First-principles data

Calculations on an S vacancy with added H near the interface of amorphous HfO2 on monolayer MoS2 (interface 1, 1.5 Å deep in the monolayer MoS2) with r2SCAN+rVV10 (remark: one site in one model; the passivant doesn't stay bonded at the defect; its depth differs with its charge; this method missed its lab check) yield a relaxed O-H bond length, charge +1 of 0.971 Å, a harmonic O-H stretching-mode wavenumber (q = +1) of 3568 1/cm, an anharmonic O–H stretching frequency, charge state +1 of 3315 1/cm, a harmonic O-D stretch wavenumber at charge state +1 of 2597 1/cm and an anharmonic O-D stretching frequency, charge state +1 of 2464 1/cm.

Calculations on a V_O–2H complex near the HfO2/GaN(0001) interface (Ga-face (0001) GaN/a-HfO2 interface 1, 0.8 Å into the HfO2) with DFT-r2SCAN (remark: one site in one model; this method missed its lab check) yield a relaxed O-H bond length, charge +2 of 1.013 Å, a harmonic O-H stretching-mode wavenumber (q = +2) of 2722 1/cm, an anharmonic O–H stretching frequency, charge state +2 of 2125 1/cm, a harmonic O-D stretch wavenumber at charge state +2 of 1982 1/cm and an anharmonic O-D stretching frequency, charge state +2 of 1678 1/cm.

With DFT-r2SCAN, we obtain for a V_O carrying 2 extra H atoms near the Al2O3/Ge(001) heterointerface (d = 0.4 Å from interface 1 (upper Ge(001)/a-Al2O3 interface) into amorphous Al2O3) (remark: one site in one model; the passivant doesn't stay bonded at the defect; this method missed its lab check) a relaxed O-H bond length, charge 0 of 0.962 Å, a harmonic O-H stretching-mode wavenumber (q = 0) of 3814 1/cm, an anharmonic O–H stretching frequency, charge state 0 of 3647 1/cm, a harmonic O-D stretch wavenumber at charge state 0 of 2776 1/cm and an anharmonic O-D stretching frequency, charge state 0 of 2687 1/cm.

Calculations on the V_O + 2H defect close to the β-Ga2O3(-201)/amorphous SiO2 interface (at a depth of 1.0 Å inside the β-Ga2O3, measured from interface 1) with DFT-r2SCAN (remark: one site in one model; the passivant doesn't stay bonded at the defect; its depth differs with its charge; this method missed its lab check) yield a relaxed O-H bond length, charge +2 of 0.976 Å, a harmonic O-H stretching-mode wavenumber (q = +2) of 3526 1/cm, an anharmonic O–H stretching frequency, charge state +2 of 3288 1/cm, a harmonic O-D stretch wavenumber at charge state +2 of 2567 1/cm and an anharmonic O-D stretching frequency, charge state +2 of 2441 1/cm.

With DFT-r2SCAN, we obtain for V_O with NH added, near the amorphous HfO2/amorphous In2O3 interface (in the amorphous HfO2, 5.4 Å away from interface 1) (remark: one site in one model; the passivant doesn't stay bonded at the defect; its depth differs with its charge; this method missed its lab check) a relaxed O-H bond length, charge +6 of 0.975 Å, a harmonic O-H stretching-mode wavenumber (q = +6) of 3564 1/cm, an anharmonic O–H stretching frequency, charge state +6 of 3345 1/cm, a harmonic O-D stretch wavenumber at charge state +6 of 2594 1/cm and an anharmonic O-D stretching frequency, charge state +6 of 2479 1/cm.

With r2SCAN+rVV10, we obtain for an O dangling bond (backed by one Si) with added H near the interface of amorphous SiO2 on monolayer MoS2 (in the amorphous SiO2, 1.5 Å away from interface 1) (remark: one site in one model; this method missed its lab check) a relaxed O-H bond length, charge 0 of 0.963 Å, a harmonic O-H stretching-mode wavenumber (q = 0) of 3797 1/cm, an anharmonic O–H stretching frequency, charge state 0 of 3627 1/cm, a harmonic O-D stretch wavenumber at charge state 0 of 2764 1/cm and an anharmonic O-D stretching frequency, charge state 0 of 2673 1/cm.

Calculations on Si_3≡Si• with added OH near the interface of Si2N2O on Si(001) (1.0 angstroms inside the silicon from interface 2) with DFT-r2SCAN (remark: one site in one model; its depth differs with its charge; this method missed its lab check) yield a relaxed O-H bond length, charge 0 of 0.979 Å, a harmonic O-H stretching-mode wavenumber (q = 0) of 3413 1/cm, an anharmonic O–H stretching frequency, charge state 0 of 3121 1/cm, a harmonic O-D stretch wavenumber at charge state 0 of 2484 1/cm and an anharmonic O-D stretching frequency, charge state 0 of 2331 1/cm.